{"compound": "ZnIrCa2C", "space_group": "P4/mmm, tetragonal", "method": "PET-OMat-S (machine-learned potential)", "average volume per atom [Å3/atom]": 20.2}
{"compound": "YLa3O", "space_group": "Pm-3m, cubic", "system": "under 1.5 GPa", "method": "MACE-MPA-0 (machine-learned potential)", "average volume per atom [Å3/atom]": 27.2}